crystal, symmetry, case, theory, remark, result, lab value
chalcopyrite magnesium germanium phosphide, -, -, DFT (PBEsol), -, lattice parameter a 5.767 Å; lattice constant c 10.54 Å; ρ_calc 3.010 g/cm³; nearest-neighbor distance averaged over all atoms 2.380 Å; average distance between Mg and its 4 nearest neighbours 2.535 Å, "MgGeP2 (sphalerite, F-43m): density 2.92 g/cm³ (298 K, X-ray)"
indium monoselenide, No. 160, "2D sheet, 1 layer", PET-MAD-S 1.6+D3(BJ) (machine-learned potential), -, cleavage energy Ecl 0.3 J m-2, -
ZnPtAs2(11-20), No. 160, 6.0 Å film, DFT (PBEsol), -, vacuum work function 4.9 eV, -
YSc2In2N5, C2/m, "neutral N vacancy (next to 3 In, 1 Sc and 2 Y), 30-atom cell", DFT (PBEsol), doubtful, total magnetization of the cell 0.349 Bohr magnetons; maximum local spin moment 0.016 Bohr magnetons, -
L10 PdNi, No. 123, -, MEAM (force field), -, arithmetic mean of the Voigt and Reuss shear moduli 66.09 GPa; Young's modulus (Voigt–Reuss–Hill average) 177.5 GPa; C11 294.3 GPa; C12 116.2 GPa; C13 158.6 GPa; C33 236.6 GPa, -
L10 PdPt, P4/mmm, "(110) surface, 9.7 Å film", DFT (r2SCAN), -, DOS within ~0.2 eV of EF 1.648 states/eV per atom, -
Ni6CdHg2Pb3, No. 187, -, DFT (PBEsol), -, DOS within ~0.4 eV of EF 0.583 states/eV per atom, -
TiNbGe4(010), No. 38, 7.4 Å film, DFT (r2SCAN), -, DOS within ~0.2 eV of EF 0.459 states/eV per atom, -
PdAuSn8, C222, "(100) surface, 6.6 Å film", DFT (PBE), -, specific surface energy 0.4 J m-2, -
Si5C4Ge, Cm, -, DFT (r2SCAN), -, lattice parameter a 5.570 Å; lattice constant b 16.43 Å; lattice constant c 3.162 Å, -
Ga3Al2P5(11-20), No. 160, 7.8 Å film, DFT (PBE), -, ionization potential 5.5 eV, -
2H-SiGe(10-10), -, "16.9 Å film, hydrogen-capped", DFT (PBEsol), -, ionization potential 4.3 eV, -
Ga2TeSe, P3m1, "sheet, 1 layer", DFT (LDA), doubtful, conduction band minimum below the vacuum level 4.3 eV, -
Mo2VS4Se2, No. 8, -, PBE+D3(BJ), -, DOS within ~0.2 eV of EF 0.400 states/eV per atom, -
Pb5Se4Te(110), No. 12, 8.2 Å film, WC, doubtful: it includes the strain energy of another functional's geometry, specific surface energy 0.5 J m-2, -
Hf2GeSiO8, I-4, -, DFT (PBE), doubtful, direction-averaged hole mass mh (harmonic mean) 1.470 mₑ, -
MoSi2-type Cr2Al(100), -, 4.4 Å film, DFT (LDA), doubtful, vacuum work function 3.9 eV, -
WSeTe, -, 2D sheet, HSE06@PBE, doubtful, conduction band minimum below the vacuum level 3.6 eV, -
Ba2HfZrO6, P4/mmm, "F substituting for O (next to 2 Zr), 1 in 18", RPBE, doubtful: it includes the strain energy of another functional's geometry, ΔE_sub 0.7 eV, -
TiTaAl4, Amm2, -, DFT (PBEsol), doubtful: it includes the strain energy of another functional's geometry, ΔEf -0.3 eV/atom, -
Sn4AsP3, No. 221, -, PET-OMAD-S (machine-learned potential), -, ΔEf -0.1 eV/atom, -
LaYTa2O8, No. 3, -, hybrid DFT (HSE06), -, theoretical electronic band gap 5.5 eV, -
Li2Fe2CS, No. 99, "substitutional arsenic on the carbon site, 1 in 4", LAK, doubtful, DOS within ~0.4 eV of EF 0.352 states/eV per atom, -
cubic perovskite BaMoO3, No. 221, "neutral vacancy on the barium sublattice, 35-atom cell", DFT (r2SCAN), -, "avg. 1NN radial relaxation around the defect (+ outward, − inward) 0.017 Å; maximum host-atom displacement 0.052 Å", -